Q: What does r²SCAN give for Hg substituting for Ga in Zr2Pt2GaBi in I-42d (1 in 4)?
A: The theoretical largest energy gap near the Fermi level is 0.923 eV and the theoretical HOMO-LUMO gap is 0.000 eV.

Task: estimate the TASK result for As substituting for Te (site 2 of 4) in Pb3Sn2SeTe4 in Cm (1 in 12).
Answer: theoretical largest energy gap near the Fermi level 0.821 eV and theoretical HOMO-LUMO gap 0.000 eV

When undoped AgInS2 (tetragonal chalcopyrite, I-42d) is measured, the band gap is 1.87 eV.
Q: What does HSE give for Co_In in tetragonal silver indium disulfide (1 out of 8) (remark: doubtful)?
A: The theoretical largest energy gap near the Fermi level is 0.661 eV.

Q: What does HSE give for Fr2ScTlBr6 in Fm-3m?
A: The theoretical largest energy gap near the Fermi level is 4.112 eV and the theoretical HOMO-LUMO gap is 4.112 eV.